1. Bi<sub>3</sub>TeS<sub>2</sub> (P-3m1, No. 164): r2SCAN+rVV10 E<sub>form</sub> -0.29 eV per atom
2. TcSb<sub>2</sub> (Pnnm, No. 58): GGA-PBEsol E<sub>form</sub> -0.01 eV per atom
3. Zn<sub>16</sub>SiTe<sub>15</sub> (I-43m, No. 217): r2SCANh E<sub>form</sub> -0.50 eV per atom
4. YK<sub>3</sub>H<sub>6</sub> (P2<sub>1</sub>/c, No. 14): r²SCAN E<sub>form</sub> -0.36 eV per atom
5. VCu<sub>2</sub>BaO<sub>5</sub> (P2<sub>1</sub>2<sub>1</sub>2<sub>1</sub>, No. 19): r²SCAN E<sub>form</sub> -2.05 eV per atom
6. BeCu<sub>15</sub>B<sub>16</sub>PSe<sub>31</sub> (P1, No. 1): r2SCANh E<sub>form</sub> -0.24 eV per atom
7. In<sub>2</sub>CsSb<sub>3</sub> (Pm, No. 6): r2SCAN+rVV10 E<sub>form</sub> -0.32 eV per atom
8. BeMoO<sub>4</sub> (beryllium molybdate) (I-4, No. 82): r2SCAN+rVV10 E<sub>form</sub> -2.35 eV per atom
9. PaCuO<sub>4</sub> (I4/mcm, No. 140): r²SCAN E<sub>form</sub> -2.44 eV per atom
10. SbB<sub>3</sub>O<sub>6</sub> (P6<sub>3</sub>, No. 173): r2SCAN+rVV10 E<sub>form</sub> -2.20 eV per atom
11. RbPaAs2 (R-3m): r²SCAN E<sub>form</sub> -1.01 eV per atom
12. NiPrB (P4/nmm, No. 129): r²SCAN E<sub>form</sub> -0.38 eV per atom